Q: What does r²SCAN+rVV10 give for the reaction [C4H10O3Si]H* + Ru(EtCp)2 → [C4H10O3Si]Ru(EtCp)* + EtCpH (Ru(EtCp)2 = bis(ethylcyclopentadienyl)ruthenium) at a full inhibitor layer of butyltrihydroxysilane (bound by Si(nBu)(OH)3 → SiC4H11O3* + H*; 2.8 per nm²) on methylated amorphous SiO2 as a model for SiOCH, with 2.8 Si–CH3 nm⁻² and 1.4 OH nm⁻² (1.45 nm² cell) (remark: one patch of a glass that a learned potential made; the slab may have a lower form)?
A: The reacting H-C distance at the transition state is 1.35 Å, the reacting Ru-O distance at the transition state is 2.15 Å, the reacting O-H distance at the transition state is 1.24 Å, the smallest of 5 reacting Ru–C interatomic distances at the saddle point is 2.19 Å and the TS Ru–C distance (reacting, longest of 5) is 3.02 Å.